| Formula | Symmetry | Method | Frequency of the lowest Γ-point optical mode (negative values denote imaginary frequencies) [1/cm] |
|---|---|---|---|
| rhombohedral GeSSeSn | R3m, rhombohedral | DFT (PBEsol) | 61.76 |
| hexagonal As₂AuBa₂Pt | P6̄m2, hexagonal | SevenNet-0 (machine-learned potential) | 38.30 |
| monoclinic AlAs₅Ga₂In₂ | Cm, monoclinic | SevenNet-l3i5 (machine-learned potential) | 54.41 |
| ScCu2InO4 | C2/m | DFT (PBEsol) | 60.53 |